Simulation summary

At the r2SCAN+SOC level, Pd₆Si in P4/mmm (under 2 GPa) shows a density of states within about 0.2 eV of the Fermi level of 0.486 states/eV per atom.

At the DFT-LDA level, YNiAl4Sn2 in R-3m (on the lattice of YNiAl4Ge2) shows a density of states within about 0.2 eV of the Fermi level of 0.216 states/eV per atom.

At the GGA-PBEsol level, Au₄Ag₂Bi₃ in C2/m shows a density of states within about 0.2 eV of the Fermi level of 0.379 states/eV per atom.

At the GGA-PBEsol level, TaRuPd₄ in F4̄3m shows a density of states within about 0.2 eV of the Fermi level of 0.887 states/eV per atom, a spin polarisation near the Fermi level of -4.94 %, a shear modulus (Hill average) of 87.76 GPa, a Young's modulus (Hill average) of 233.5 GPa, an elastic constant C11 of 344.0 GPa and an elastic constant C12 of 172.6 GPa.

At the r2SCAN meta-GGA level, V₅Pd in C2/m (biaxial ε_∥ = -2.25%, (001) plane) shows a density of states within about 0.2 eV of the Fermi level of 0.810 states/eV per atom and a mean in-plane stress, positive in tension of -7.519 GPa.

According to HSE06 hybrid DFT, ordered Hf₁.₅Zr₀.₅Sb₂O in Amm2 has a density of states within about 0.2 eV of the Fermi level of 0.114 states/eV per atom.

At the HSE12s level, SrMg₅ in P6/mmm shows a density of states within about 0.2 eV of the Fermi level of 0.545 states/eV per atom.

According to optB88-vdW, Mo₄AlGeC₂ in P6̄m2 (biaxial ε_∥ = +1.2%, (101̄0) plane) has a density of states within about 0.2 eV of the Fermi level of 0.588 states/eV per atom.

According to rVV10, AgCuNiSn in Pmmm has a density of states within about 0.2 eV of the Fermi level of 0.476 states/eV per atom and a mean Fermi velocity of 6.486 10⁵ m/s.

At the HSE12s level, Ta₄SnC₂As in P6̄m2 (biaxial ε_∥ = +0.8%, (0001) plane) shows a density of states within about 0.2 eV of the Fermi level of 0.286 states/eV per atom, an energy relative to the unstrained cell of 1.627 meV/atom and a mean in-plane stress, positive in tension of 2.375 GPa.

At the GGA-PBEsol level, FeCo₃Pt in P2₁/m shows a density of states within about 0.2 eV of the Fermi level of 0.948 states/eV per atom, a spin polarisation near the Fermi level of -56.90 %, a shear modulus (Hill average) of 97.32 GPa, a Young's modulus (Hill average) of 255.5 GPa, a largest spin moment on one atom of 2.675 μB and a Poisson's ratio (Hill average) of 0.313.

According to HSE06 hybrid DFT, Ni₂S in Cmcm has a density of states within about 0.2 eV of the Fermi level of 0.490 states/eV per atom.